First-principles data

Calculations on gas-phase ligand exchange between WBr₅ and Al(CH₃)₂Cl to form WBr₄Cl and Al(CH₃)₂Br with PBE0-D3(BJ)//ωB97X-D3(BJ) (remark: not checked against measurements; strong spin-orbit coupling is left out) yield a reaction enthalpy at 298 K of 1.3 kJ/mol. Calculations on the reaction Rh(CH2CHCH2)(CO)2* → Rh(CO)2* + CH2CHCH2* on Si-terminated MnP-type RhSi(011) (axes b < a < c) precovered with 12.6 H per nm² (surface cell area 1.58 nm²) with harmonic transition-state theory on RPBE//rev-vdW-DF2 (remark: the layer rearranges into a higher form than its reference, and a lower one may exist; the surface itself rearranges; only an estimate, as no saddle converged; may be too fast, as any rise to the separated fragments isn't counted; the reactant is unbound in this method, so this means little) yield a log10 of the forward rate constant in s⁻¹ (200 °C) of 11.2, a log10 of the forward rate constant in s⁻¹ (300 °C) of 11.7 and a log10 of the forward rate constant in s⁻¹ (400 °C) of 12.1. Calculations on Zn₂SnO₄ (P₄₁₂₂) with 12.5% of the Zn sites occupied by Ge (3.1×10²¹ cm⁻³) (r2SCAN cell dimensions of the dopant-free crystal, periodic neutral dopants on 4-coordinate sites with O ligands, local point group 2, spin-orbit effects excluded) with TASK on r2SCAN geometries (remark: not checked against measurements; another form is close in energy, and other methods may prefer it) yield a shift of the valence band edge on doping (aligned at the host's cores) of -0.022 eV, a spectral weight kept by the valence band edge of 92 % and a share of the valence band edge on Ge of 0.2 %. Calculations on an ordered monolayer of the carboxylic acid C13H23F3O2 (R-COOH → RCOO* + ½ H2, R = 12,12,12-trifluorododecyl) on bare NiAl(110) with rev-vdW-DF2 (remark: this kind of calculation missed its lab check) yield a packing density with the lowest energy per molecule (out of 2.89, 3.46 and 4.33) of 4.33 molecules/nm². Calculations on the reaction Ir(CH2CHCHCH)(Cp)* → Ir(Cp)* + CH2CHCHCH* on Ir(100) with harmonic transition-state theory on optB88-vdW//rev-vdW-DF2 (remark: the same calculation in rev-vdW-DF2 missed its lab check on barriers) yield a log10 of the forward rate constant in s⁻¹ (200 °C) of 9.3, a log10 of the forward rate constant in s⁻¹ (300 °C) of 9.9, a log10 of the forward rate constant in s⁻¹ (400 °C) of 10.4 and a log10 of the backward rate constant in s⁻¹ (300 °C, per site at unit coverages) of 2.6. With r²SCAN, we obtain for an O atom (bonded to 3 In and 1 Zn; 3.39 Å from the defect) at an O vacancy (charge 0; the missing O was bonded to 1 In and 3 Zn; nearest metals In at 2.1 Å, Zn at 2.2 Å, Zn at 2.5 Å, Zn at 2.7 Å and Zn at 3.1 Å) in amorphous ternary oxide containing indium and zinc in a mole ratio of 1 to 5 (remark: not checked against measurements; a learned potential made the glass; it may ionize in a larger cell; with the core hole its sign may differ) an initial-state O 1s binding-energy shift (relative to its element's mean in the defect-free film) of -0.21 eV and an initial-state O 1s binding-energy shift (relative to the same atom without the defect) of -0.10 eV. Calculations on solid Sc(C12H19N2)3 (C12H19N2 has SMILES CC(C)N=C(C#CC1CC1)[N-]C(C)C) (molecular crystal, P1̄, Z = 2 per primitive cell, hypothetical packing taken from the Ho analogue, ordered model of a disordered structure) with rev-vdW-DF2 yield a density of 1.145 g/cm³. With HSE06, we obtain for a silicon vacancy close to the Si(001)/Si₂N₂O interface (0.9 Å into the Si from interface 2, at a site bonded to 1 N + 1 O + 2 Si, Fermi level at the VBM of Si, against Si) (remark: one site in one model; includes a wider rearrangement of the stack; not checked against measurements) a formation energy (charge -2) of 4.83 eV.